Computed values

At the HSE06 level, Rb₂SeI₂Br₄ (I4/m) shows a calculated band gap of 1.9 eV.

According to r2SCAN+rVV10, Ga₄Bi₃As (R3m) has a modulus of rigidity of 26.7 GPa, an elastic modulus (E) of 68.0 GPa, a negative ratio of transverse to axial strain of 0.27, a crystal density of 6.97 g/cc, a K of 49.5 GPa and a universal anisotropy factor AU of 0.49.

According to r2SCAN+rVV10, Y3Se2S2 (C2/m) has an atomic volume of 25 A^3/atom.

According to r2SCAN+rVV10, C₂₀H₁₅ClN₂O (P1̄) has a hole mass 10° off [101̄] of 0.91 m_e, a hole mass 6° off [101] of 4.6 m_e and an effective hole mass at 5 degrees from the direction perpendicular to the a–c plane of 17 m_e.

According to r²SCAN, Ni7In2GaAs2 (C2/m) has a volume-normalised absorption cross-section of a small spherical particle in water over 400–700 nm of 17 μm²/μm³ and a volume-normalised absorption cross-section of a small spherical particle in water over 700–1350 nm of 3.6 μm²/μm³.

At the r²SCAN level, Sr₃LaPd₄ (P4/mmm) shows an avg. Bader charge (Sr) of 1.30 e, an avg. Bader charge (La) of 1.41 e and an avg. Bader charge (Pd) of -1.33 e.

At the r²SCAN level, CaCuSbSe₃ (P2₁/m) shows an elastic constant C44 of 14.3 GPa, an elastic constant C55 of 18.7 GPa, an elastic constant C66 of 35.1 GPa, an elastic constant C15 of -6.7 GPa, an elastic constant C25 of -3.3 GPa and an elastic constant C35 of -5.7 GPa.

At the r²SCAN level, Mg2PdGa (P63/mmc) shows a calculated band gap of 0.0 eV.

According to r²SCAN, BaNiPu₂S₄ (Cmcm) has a compression modulus of 68 GPa.

According to r²SCAN, Sc₈C₃OSe₃ (R3̄m) has a shortest Sc–C distance of 2.31 Å, a shortest Sc–O distance of 2.38 Å and a shortest Sc–Se distance of 2.70 Å.

According to r²SCAN, Y₄IrAg (F4̄3m) has an imaginary dielectric function ε2 (interband only) at 0.5 eV of 59, an imaginary dielectric function ε2 (interband only) at 0.75 eV of 34, an imaginary dielectric function ε2 (interband only) at 1 eV of 34, an imaginary dielectric function ε2 (interband only) at 1.25 eV of 29, an imaginary dielectric function ε2 (interband only) at 1.5 eV of 25 and an imaginary dielectric function ε2 (interband only) at 2 eV of 20.

At the r²SCAN level, Fe₂RhPt₄Cu (P4mm) shows a mean Bader basin volume V_Bader of Fe of 9.9 Å³, a mean Bader basin volume V_Bader of Rh of 13.7 Å³, a mean Bader basin volume V_Bader of Pt of 17.0 Å³ and a mean Bader basin volume V_Bader of Cu of 10.3 Å³.